Computed values

Crystal & Space group & Case & Functional & Result \\
\hline
Ca$_3$Pt$_2$Rh$_2$Ge$_4$ & Immm, No. 71 & neutral Pt$_\text{Rh}$, 33-atom cell & HSE12s & N(E) within ~0.4 eV of E$_F$ 0.320 states/eV per atom \\
SrCaPt$_8$B$_2$ & P$\bar{3}$1m, No. 162 & neutral Va$_\text{Pt}$ (13-fold site), 36-atom cell & HSE & N(E) within ~0.4 eV of E$_F$ 0.326 states/eV per atom \\
LaPtAl & Pnma, No. 62 & - & optB88-vdW & N(E) within ~0.4 eV of E$_F$ 0.535 states/eV per atom \\
TiSn$_3$S$_4$Te$_4$ & C2/m, No. 12 & - & GGA-PBEsol & N(E) within ~0.4 eV of E$_F$ 0.367 states/eV per atom \\
ZrMoN$_2$ & R$\bar{3}$, No. 148 & - & OFR2 & N(E) within ~0.4 eV of E$_F$ 0.306 states/eV per atom \\
CaLaCo4 & F-43m & - & GGA-PBEsol & N(E) within ~0.4 eV of E$_F$ 1.366 states/eV per atom; spin polarization near the Fermi level -50.56 %; highest spin magnetic moment among all atomic sites 0.864 μ_B \\
RhSn$_2$ & I4/mcm, No. 140 & - & AM05 & N(E) within ~0.4 eV of E$_F$ 0.374 states/eV per atom \\
Mg4PbP2As2 & P4/mmm & Ge substituting for As (4-fold site), 1 in 8 & AM05 & N(E) within ~0.4 eV of E$_F$ 0.446 states/eV per atom \\